Simulation summary

At the r²SCAN level, a (100) slab of actinium oxybromide (AcOBr) (P4/nmm) (10.7 Å thin film) shows a surface energy of 0.7 J/m2. At the PBEsol level, NiCdF6 (R-3) shows an onset of strong absorption (10 per μm) of 1.653 eV, a refractive index at 193 nm of 1.145 and an extinction coefficient at 193 nm of 0.376.